First-principles data

r²SCAN + T-matrix and Boltzmann transport run on cubic boron monophosphide, Ta_B, off-centre Ta configuration, q = +2, n_def = 1 × 10^20 cm^-3, phonon–electron scattering omitted (remark: this method missed its lab check on dopants that give free carriers) finished: lattice thermal conductivity at 300 K (free paths limited by boundaries to 20 nm) = 23.5 W/(m K), lattice thermal conductivity at 300 K (free paths limited by boundaries to 100 nm) = 45.0 W/(m K), lattice thermal conductivity at 300 K (free paths limited by boundaries to 1000 nm) = 63.3 W/(m K)
PBE0-D3(BJ)//ωB97X-D3(BJ) run on gas-phase dissociative electron attachment e⁻ + ZnEt(nPr) → Zn(nPr)⁻ + C2H5 (remark: not checked against measurements) finished: thermochemical threshold energy at 0 K = 1.91 eV
r²SCAN run on missing O atom near the interface of amorphous HfO2 with amorphous SiO2, 0.3 Å into the amorphous HfO2 from interface 1, total charge +1, reaction: H in the O vacancy → the vacancy + H on a nearby anion (remark: one path at one site in one model; the products have a lower arrangement; not checked against measurements) finished: reverse barrier = 0.04 eV, reaction energy (final less initial state) = 2.13 eV
HSE run on vanadium on W's site in free-standing monolayer 2H-WSe2 finished: most stable charge with Fermi level in mid gap = -1 e, highest stable charge = 0.00 e, lowest stable charge = -1 e
r²SCAN run on amorphous In-Ga-Zn oxide (In:Ga:Zn = 2:2:1), O atom (of a hydroxyl; neighbours Ga at 2.06 Å (which has 5 O), Zn at 2.09 Å (5 O), Zn at 2.10 Å (4 O); H at 0.992 Å; 0.99 Å from the defect) at interstitial H (charge -1; as a hydroxyl; nearest metals Zn at 2.5 Å, Ga at 2.5 Å, In at 2.8 Å, Zn at 2.8 Å and In at 3.0 Å) (remark: such values missed their lab check; a learned potential made the glass; metals trap two of the electrons, and in HSE06 such forms are almost never as stable as charge +1) finished: quadrupole coupling C_Q of ¹⁷O = -4.39 MHz, field-gradient asymmetry η = 0.30
r²SCAN+rVV10 run on tetragonal (P42/nmc) Hf0.5Zr0.5O2 with Zn on 3.12% of the cation sites and compensating vacancies on 1.56% of the O sites, stress-free, one quasi-random Zr16Hf15ZnO63 cell finished: effective coordination number of O = 3.3, mean bond length of O = 2.138 Å
HSE06 ΔSCF on r²SCAN+rVV10 geometries run on bare monoclinic ZrO2(-111), surface Zr atom (bonded to 8 O; 4.6 Å below the adsorbate-free surface's top heavy atom; one of 2 alike) beside reacted F2 (split into 2 × F (on Zr)), coverage 0.75 per nm² (remark: its lab check passed, but had no case like this; its calibration, in a metal, may not carry over; other products may be lower; less sure for a transition metal in a compound) finished: core-level Zr 3d5/2 binding energy (from the vacuum level of the adsorbate-free surface, calibrated to one measured line) = 186.67 eV
RPBE on rescaled r²SCAN geometries run on cobalt disilicide (Fm-3m, no. 225), free-standing [110] nanowire (d = 1.32 nm), 41-atom Co14Si27 repeat unit, axial transport at 300 K (remark: not checked against measurements; functionals differ widely on its moments; its moments gain little, and may vanish with more k-points) finished: ballistic conductance = 10.4 G₀, ballistic conductance per cross-sectional area = 0.575 ×10¹⁵ S/m², ratio to the bulk's ballistic conductance per area = 0.734, ratio to the bulk's conductivity (at the same constant relaxation time) = 0.392, share of the ballistic conductance in the majority spin channel = 52 %
ωB97M-V//ωB97X-D3(BJ) run on gas-phase fragmentation of the (SiCl3)2O⁻ anion to Cl⁻ and neutral SiCl3OSiCl2, parent molecule: hexachlorodisiloxane (remark: not checked against measurements) finished: dissociation energy at 0 K = 2.04 eV
RPBE//r²SCAN+rVV10 run on bare tetragonal SrTiO3(001), TiO2-ended, etch step CF4(g) → CF2 (on 1 O) + 2 F (each on 1 Ti) (CF4 breaking its C-F bond), 1.21 nm² cell (remark: not checked against measurements) finished: activation barrier (from the adsorbed state) = 2.42 eV, transition-state energy (relative to the separated reactants) = 2.61 eV, reverse barrier = 3.87 eV, overall barrier (largest rise from any state to a later one) = 2.61 eV
PBEsol on HSE06 geometries run on β-trisilicon tetranitride, Pt_Si, charge -3, spin 1/2, about C1 symmetry, nucleus: N with 3 Si at 1.72 to 1.77 Å, 4.77 Å from the atom with the most spin finished: isotropic ¹⁴N hyperfine coupling a = 5.60 MHz, axial ¹⁴N hyperfine coupling b (A∥ = a + 2b) = 0.79 MHz, quadrupole coupling eQVzz/h of ¹⁴N = -2.19 MHz, net spin on the atom (in its Voronoi cell) = 0.017 electrons
RPBE on rescaled r²SCAN geometries run on scandium trialuminide (Pm-3m, no. 221), unsupported 1.02-nm-thick nanosheet with (100) faces, made, 5 atomic layers thick, Al-terminated top and bottom, top side covered with 6 ordered O adatoms per nm², current in the [011] direction at 300 K (remark: not checked against measurements) finished: ballistic conductance per width = 5.72 G₀/nm, ballistic conductance per cross-sectional area = 0.428 ×10¹⁵ S/m², ratio to the bulk's ballistic conductance per area = 0.763, ratio to the bulk's conductivity (at the same constant relaxation time) = 0.654, ratio to the clean film's ballistic conductance (along the same crystal direction) = 0.793
HSE06 on r²SCAN+rVV10 geometries run on O vacancy at the 180° domain wall on (010) in polar orthorhombic (Pca2₁) HfO2, defect of charge 0 at the 3-coordinated O site (0.25, 0.75, 0.25) in paraelectric parent coordinates, one per 53 Å² of wall, tetragonal pattern unreversed, polar layers unshifted (remark: not checked against measurements) finished: binding energy to the wall (positive if they attract) = 0.074 eV, size of its energy difference between the two domains = 0.000 eV
rev-vdW-DF2 run on atomic Si on the Al(111) surface, 2.0 Si atoms/nm², most stable site finished: height of Si above the clean surface's top atoms = 1.77 Å, distance from Si to the nearest Al = 2.49 Å, Bader charge of Si = -1.24 e
r²SCAN+rVV10 run on SnS-structured monolayer GeSe, at -2% strain along the zigzag axis with the other axis held, uniform polarization reversal at fixed lattice (remark: not checked against measurements; the gap closes away from the polar form, so it's sensitive to the k-mesh) finished: switching barrier = 408.26 meV per 4-atom cell
r²SCAN+rVV10 run on Al-doped tetragonal (P42/nmc) Hf0.5Zr0.5O2 with Al on 6.25% of cation sites and compensating vacancies on 1.56% of O sites, zero pressure, one Hf15Zr15Al2O63 SQS finished: effective coordination number of Al = 4.0, mean bond length of Al = 1.820 Å, effective coordination number of Hf = 6.2, mean bond length of Hf = 2.115 Å, effective coordination number of Zr = 6.6, mean bond length of Zr = 2.149 Å
r²SCAN run on amorphous multicomponent oxide with In, Ga and Zn cations in a mole ratio of 1:3:6, O atom (bonded to 1 Ga and 2 Zn; 2.73 Å from the defect) at an O vacancy (charge 0; the missing O was bonded to 2 Ga and 1 Zn; nearest metals Ga at 1.3 Å, Ga at 1.7 Å, Zn at 2.3 Å, Ga at 3.1 Å and Zn at 3.1 Å) (remark: such values missed their lab check; a learned potential made the glass) finished: quadrupole coupling C_Q of ¹⁷O = 5.63 MHz, field-gradient asymmetry η = 0.11
r²SCAN+rVV10 run on antipolar orthorhombic (Pbca) HfO2 with Mg on 3.12% of the cation sites and compensating vacancies on 1.56% of the O sites, clamped to the polar phase's (111) plane at -3% biaxial strain, in its own lowest orientation, one quasi-random Hf31MgO63 cell (remark: not checked against measurements) finished: calculated band gap (counting any defect levels) = 4.38 eV
transition-state theory on r²SCAN-D4//PBE0-D3(BJ) run on gas-phase reaction LaEt3 + NH3 → LaEt2(NH2) + C2H6 (remark: not checked against measurements; the reactants first form a complex; the barrier from the reactants' complex may be much higher) finished: log10 of the rate per molecule in s⁻¹ under 100 Pa of the co-reactant (200 °C) = 6.7, log10 of the rate per molecule in s⁻¹ under 100 Pa of the co-reactant (300 °C) = 6.1, log10 of the rate per molecule in s⁻¹ under 100 Pa of the co-reactant (400 °C) = 5.7
r²SCAN run on calcium disilicide (R-3m, no. 166), nitrogen displaced off-center from the silicon lattice site, Si (6c), 1NN: Si, 2.38 Å (remark: not checked against measurements) finished: formation energy relative to that of N's most stable site (extreme Ca-rich limit, where a native defect costs no energy) = 0.49 eV, formation energy relative to that of N's most stable site (extreme Si-rich limit, where a native defect costs no energy) = 1.90 eV, formation energy relative to that of N's most stable site (chemical potentials midway between their two extremes) = 1.20 eV
RPBE//rev-vdW-DF2 run on loss of one F atom from adsorbed RuOF to the Ru(0001) surface, leaving RuO* and F* finished: activation barrier from the adsorbed reactant = 0.98 eV
ωB97X-D3(BJ) run on gaseous SnMeCl2⁺, singlet, cation of: dichloro(methyl)tin finished: zero-point energy = 1.062 eV, lowest harmonic wavenumber = 40 cm-1, highest harmonic wavenumber = 3212 cm-1
r²SCAN run on amorphous In-Zn-O with In:Zn = 1:1, O atom (bonded to 2 In and 2 Zn at 1.93 to 2.26 Å), melt-quench model no. 2, without defects (remark: such values missed their lab check; a learned potential made the glass) finished: quadrupole coupling C_Q of ¹⁷O = 2.50 MHz, field-gradient asymmetry η = 0.32
RPBE-D3//r²SCAN+rVV10 run on Ti(NMe2)4 adsorbed on Si(100)-(2×1), with one NH2 and one H on each dimer, and every NH2 on the same side of the row, associative (non-dissociative) adsorption at 0.85 nm⁻² (remark: not checked against measurements) finished: adsorption energy (negative if bound) = -0.68 eV
ωB97M-V//PBE0-D3(BJ) run on the gas-phase reaction [La(NHMe)3]2 → 2 La(NHMe)3 (remark: not checked against measurements) finished: dissociation enthalpy at 298 K = 198.6 kJ/mol, Gibbs energy of reaction at 298 K and 1 bar = 153 kJ/mol, Gibbs energy of reaction at 500 K and 1 bar = 117 kJ/mol, Gibbs energy of reaction at 700 K and 1 bar = 82 kJ/mol
r²SCAN+rVV10 run on lutetium-doped wurtzite Al0.83Sc0.17N (2.08% of cation sites), zero pressure, one Al39Sc8LuN48 SQS (remark: this method missed its lab check) finished: electromechanical coupling kt² = 12.3 %
r²SCAN+rVV10 run on amorphous Al2O3 with 7.2×10¹⁴ OH/cm², reaction O-H* + Si3H8 → O-SiH2(SiH3)* + SiH4, 1.11 nm² periodic slab model (remark: this method missed its lab check on barriers; a higher saddle may lie on the way; one patch of a glass that a learned potential made; other bonds change too; the slab has a lower form) finished: transition-state energy (relative to the separated reactants) = 0.24 eV
r²SCAN+rVV10 + harmonic transition-state theory on rescaled r²SCAN geometries and vibrations run on elemental rhodium (Fm-3m, no. 225), I diffusing interstitially, path through substitutional I formed by Rh kick-out, HI/H2 atmosphere with 1 bar of each gas, ideal dilute behaviour assumed, compound formation excluded (remark: not checked against measurements; the small cell strains the interstitial, raising its energy; the small cell strains the saddle, raising its energy; one saddle of the network is mostly a move of host atoms, with an assumed prefactor; the barrier differs much at the rougher settings that chose the path) finished: log10 of the permeability in atoms/(m s) (100 °C) = -109.6, log10 of the permeability in atoms/(m s) (400 °C) = -52.9, log10 of the permeability in atoms/(m s) (800 °C) = -26.6
PBE0-D3(BJ)//ωB97X-D3(BJ) run on gaseous Fe(iPr-amd), name: (N,N'-diisopropylacetamidinato)iron (remark: the quartet is spin-contaminated, so the true gap may differ much; a ground state's spin is unsure) finished: electronic energy of the quartet relative to the sextet = 0.31 eV
PBEsol ΔSCF on r²SCAN+rVV10 geometries run on adsorbate-free Ir (111) facet, Cl atom (in CH3Cl2Si; bonded to Si) of reacted SiMeCl3 (split into CH3Cl2Si (on Ir) and Cl (on Ir)), coverage 0.98 × 10¹⁴ cm⁻² (remark: its lab check passed, but had no case like this; other products may be lower) finished: core-level Cl 2p3/2 binding energy (from the Fermi level, calibrated to one measured line) = 198.71 eV
RPBE run on Σ11 (7 7 10)/(1 1 14)[1-10] asymmetric tilt grain boundary in bcc Mo (remark: not checked against measurements) finished: work of separation = 3.90 J/m²
r²SCAN+rVV10 run on adsorbed C2H6 on bare W(110), associative (non-dissociative) adsorption at 0.88 nm⁻² finished: deformation energy of the surface = 0.01 eV, deformation energy of the adsorbate = 0.02 eV, interaction energy of the deformed adsorbate and surface = -0.35 eV, nonlocal dispersion term of the adsorption energy = -0.24 eV